Simulation summary

a-HfO2 (6.7 OH/nm²), surface Hf atom (bonded to 6 O, and to F of the adsorbate; 3.3 Å below the adsorbate-free surface's top heavy atom) beside intact adsorbed CH2F2, adsorption density 0.84 nm⁻²
functional: r²SCAN+rVV10
remark: one small patch, and a learned potential made the glass
shortest Hf–O bond: 1.97 Å
longest Hf–O bond length: 2.25 Å
bond length between surface Hf and adsorbate F: 2.56 Å